1. GaCd3La4 in R-3m: r2SCAN+SOC formation energy from the elements -0.43 eV/atom
2. Ge2O3 in R-3: LDA (remark: doubtful: it includes the strain energy of another functional's geometry) formation energy from the elements -1.76 eV/atom
3. Hg6SeTe5 in P-4m2: r²SCAN formation energy from the elements -0.20 eV/atom
4. In3AsSb2 in P63mc: vdW-DF3-opt1 (remark: doubtful: it includes the strain energy of another functional's geometry) formation energy from the elements -0.08 eV/atom
5. Pt4Ti4Ge3Si in Pmm2: GGA-PBEsol formation energy from the elements -0.92 eV/atom
6. ScBiS3 in P21/m: MACE-MPA-0 (machine-learned potential) formation energy from the elements -1.14 eV/atom
7. TiCs2Br4Cl2 in I4/mmm: LDA (remark: doubtful: it includes the strain energy of another functional's geometry) formation energy from the elements -1.91 eV/atom
8. Ge5S2Se6Te2 in P3m1: PET-OMat-S (machine-learned potential) (remark: doubtful: it includes the strain energy of another functional's geometry) formation energy from the elements -0.07 eV/atom
9. GaInAsP in Cc: PET-OMAD-S (machine-learned potential) formation energy from the elements -0.27 eV/atom
10. AgNbHf in P4/nmm: r²SCAN formation energy from the elements -0.07 eV/atom
11. HfSi2GeO8 in Cmm2: SCAN (remark: doubtful: it includes the strain energy of another functional's geometry) formation energy from the elements -2.79 eV/atom
12. InEr3O in Pm-3m: MACE-MPA-0 (machine-learned potential) formation energy from the elements -1.48 eV/atom
13. SnAuHf6 in Pm-3: N12 formation energy from the elements -0.28 eV/atom
14. Ga4Pt2CaSr in Amm2: OFR2 (remark: doubtful: it includes the strain energy of another functional's geometry) formation energy from the elements -0.77 eV/atom
15. C5Ge2Si3 in R3m: HSE06 (remark: doubtful: it includes the strain energy of another functional's geometry) formation energy from the elements 0.62 eV/atom
16. HgCdPdRb2Cl8 in Cm: optB86b-vdW (remark: doubtful: it includes the strain energy of another functional's geometry) formation energy from the elements -1.30 eV/atom
17. MoNbSi4C6 in P3m1: TM formation energy from the elements 0.03 eV/atom
18. Sn2YIn in P4/mmm: SCAN formation energy from the elements -0.54 eV/atom
19. Ru3W5 in P-4m2: GGA-PBEsol formation energy from the elements 0.10 eV/atom
20. ZrSiC2 in P63mc: LDA (remark: doubtful: it includes the strain energy of another functional's geometry) formation energy from the elements 0.00 eV/atom
21. Mg3ZnSeTe3 in Pmm2: GGA-PBEsol formation energy from the elements -0.77 eV/atom
22. InPbAgS3 in Cm: GGA-PBEsol formation energy from the elements -0.39 eV/atom
23. SrHg2In2 in I4/mmm: LAK (remark: doubtful: it includes the strain energy of another functional's geometry) formation energy from the elements -0.15 eV/atom
24. K4Na2PBi in P-6m2: HSE06 formation energy from the elements -0.37 eV/atom